Crystal & Space group & Case & Method & Result \\
\hline
ZrCo$_2$Sb$_2$ & I4/mmm & - & BLYP & D(E) averaged from about 0.2 eV below to about 0.2 eV above E$_F$ 0.643 states/eV per atom; spin polarisation in the vicinity of the Fermi level -10.90 %; maximum local spin moment 0.606 μB \\
Nb$_5$Ru & P4/mmm & uniaxially strained by +0.8% along [100] & HSE & D(E) averaged from about 0.2 eV below to about 0.2 eV above E$_F$ 0.666 states/eV per atom; E(ε) − E(0) 0.637 meV per atom; σ (uniaxial, tension positive) 0.826 GPa \\
Sn$_2$Te$_3$ & R-3m & - & r²SCAN & D(E) averaged from about 0.2 eV below to about 0.2 eV above E$_F$ 0.479 states/eV per atom \\
YScCTe & P-6m2 & on the lattice of YScCSe & HSE & D(E) averaged from about 0.2 eV below to about 0.2 eV above E$_F$ 0.098 states/eV per atom \\